r2SCAN predicts that Pb4LaSb3O13 (space group R3m) has an electron DOS effective mass of 0.40 m_e, an effective density of states for electrons at T = 300 K of 6.3e+18 cm^-3, a gap to the next-higher conduction band of 1.16 eV, an effective mass of holes of 14 m_e, a density of states effective mass of holes of 18 m_e and a N$_v$ at 300 K of 1.9e+21 cm^-3.
r2SCAN gives Ti$_3$Ru$_4$Al (space group I4/mmm, tetragonal) an absolute value of the nuclear quadrupole coupling constant of aluminum of 0.618 MHz and a frequency of the uppermost Al NQR line of 0.185 MHz.
r2SCAN gives Y$_5$S$_7$ (space group C2/m, monoclinic) a ρλ along the worst axis of 290 ×10⁻¹⁶ Ω m².
r2SCAN gives YbCO3 (space group Pmmn) an avg. Bader vol. (Yb) of 14.5 Å^3, an avg. Bader vol. (C) of 2.8 Å^3 and an avg. Bader vol. (O) of 11.7 Å^3.
r2SCAN gives RhSnRuO$_6$ (space group P4$_2$nm, tetragonal) a ρλ along the worst axis of 104 ×10⁻¹⁶ Ω m² and a current spin polarisation P of 37 %.
r2SCAN+U gives PbNiTeO6 (space group P-31c) an avg. Bader vol. (Pb) of 13.6 Å^3, an avg. Bader vol. (Ni) of 9.8 Å^3, an avg. Bader vol. (Te) of 8.6 Å^3 and an avg. Bader vol. (O) of 12.6 Å^3.
r2SCAN+U predicts that Na$_2$Mn$_2$Cl$_3$F$_3$ (space group R32, rhombohedral) has a m$_h$ (∥ ab) of 11 m_e and a c-axis hole effective mass of 6.8 m_e.
r2SCAN+rVV10 predicts that C$_4$H$_6$F$_4$Li$_2$N$_2$O$_{11}$S$_4$ (space group P$\bar{1}$, triclinic) has an average QTAIM charge of Li of 0.92 e, an average QTAIM charge of C of 0.77 e, an average QTAIM charge of N of -1.76 e, an average QTAIM charge of H of 0.09 e, an average QTAIM charge of S of 3.92 e and an average QTAIM charge of O of -1.34 e.